First-principles data

* Zn5S2Se2Te in R3m, +3% biaxial strain in the (10-10) plane, other dimensions held: HSE12+SOC calculated smallest direct gap 0.955 eV, energy relative to the unstrained structure 18.12 meV/atom, average of the two in-plane principal stresses (tension taken as positive) 3.968 GPa
* CaPdAuGa2 in I-4m2: LDA density of states within about 0.2 eV of the Fermi energy 0.472 states/eV per atom
* Sn4SiGe5 in Imm2, -2% biaxial strain in the (010) plane: MACE-MPA-0 (machine-learned potential) lowest zone-centre optic mode frequency (negative when imaginary) 33.93 1/cm
* TiTaCu2 in Pmmm: PET-OMAD-S (machine-learned potential) bulk modulus K 149 GPa
* GaAl2P3 in I-4m2, +1% biaxial strain in the (001) plane: DD-r2SCANH calculated smallest direct gap 2.582 eV
* Cd4HgZnSe6 in P3m1: r2SCAN calculated smallest direct gap 0.593 eV
* CsK3AuCl3 in Pm-3m, +3% biaxial strain in the (111) plane: PET-OMat-S (machine-learned potential) energy relative to the unstrained structure 3.873 meV/atom, average of the two in-plane principal stresses (tension taken as positive) 0.540 GPa
* CaCu4In in F-43m, +0.75% uniaxial strain along [001]: LDA (VWN) density of states within about 0.2 eV of the Fermi energy 0.473 states/eV per atom
* anatase TiO2, +3% shear strain between [100] and [001]: PBEsol energy relative to the unstrained structure 1.488 meV/atom, shear component of the stress tensor 1.408 GPa
* Nb2MoIn9 in Fmmm: WC density of states within about 0.4 eV of the Fermi energy 0.471 states/eV per atom, spin polarization near the Fermi level 14.60 %, maximum spin magnetic moment on a single atom 0.484 Bohr magnetons
* YScAuAg in F-43m: LDA (VWN) density of states within about 0.2 eV of the Fermi energy 0.777 states/eV per atom, mean magnitude of the group velocity on the Fermi surface 3.957 10⁵ m/s
* Ru in Pm-3n: r2SCAN (remark: without LO-TO splitting) highest phonon wavenumber at q = 0 (without LO–TO splitting) 324 1/cm
* vacancy-ordered double perovskite Cs2PbCl6 in Fm-3m: r2SCAN E_form -1.60 eV/atom
* AgPbBi in C2/m: MACE-MPA-0 (machine-learned potential) bulk modulus K 42 GPa
* Sr3Sc2O5S in P4/mmm: N12 average electron effective mass 0.82 m_0
* InGa2AsSb2 in P3m1: HSE06 (remark: without LO-TO splitting) highest phonon wavenumber at q = 0 (without LO–TO splitting) 226 1/cm
* CaPd2SiAs in I4mm: HSE06 V/N 17.9 Å³ per atom
* Ga2AlNP2 in I-4m2, -1.2% biaxial strain in the (001) plane: r2SCAN energy relative to the unstrained structure 2.703 meV/atom, average of the two in-plane principal stresses (tension taken as positive) -2.179 GPa
* MgScAg4 in F-43m: HSE06 V/N 19.6 Å³ per atom
* NbRu3Si4 in R3: PBEsol V/N 13.5 Å³ per atom
* InGa3N4 in Amm2, -2% biaxial strain in the (001) plane: PET-OMAD-S (machine-learned potential) energy relative to the unstrained structure 6.897 meV/atom, average of the two in-plane principal stresses (tension taken as positive) -4.530 GPa
* RhMg in R-3m: MS1 density of states within about 0.4 eV of the Fermi energy 0.600 states/eV per atom
* Cd4HgSSe4 in R3m, +0.8% biaxial strain in the (0001) plane: PBEsol (remark: without LO-TO splitting) highest phonon wavenumber at q = 0 (without LO–TO splitting) 268 1/cm
* antifluorite Li2Te in Fm-3m: PBEsol average high-frequency dielectric constant 5.070, orientationally averaged refractive index in the long-wavelength limit 2.252, signed birefringence (nε − nω) 0.000